Simulation summary

Σ3 (112)[1-10] symmetric tilt grain boundary in diamond-cubic Ge; r2SCAN meta-GGA (remark: from thin grains and few k-points, so it can be tenths of an eV off); highest occupied level relative to the bulk VBM: -0.30 eV; lowest unoccupied state relative to the bulk CB minimum: 0.08 eV
Σ3 (112)[1-10] symmetric tilt grain boundary in rock-salt MgO; r2SCAN meta-GGA (remark: from thin grains and few k-points, so it can be tenths of an eV off); highest occupied level relative to the bulk VBM: 0.25 eV; lowest unoccupied state relative to the bulk CB minimum: -1.28 eV
Σ17 (223)[1-10] symmetric tilt grain boundary in diamond-structure silicon; DFT (PBEsol) (remark: from thin grains and few k-points, so it can be tenths of an eV off; a lower structure may exist; may depend on the cell's size); highest occupied level relative to the bulk VBM: -0.13 eV; lowest unoccupied state relative to the bulk CB minimum: 0.06 eV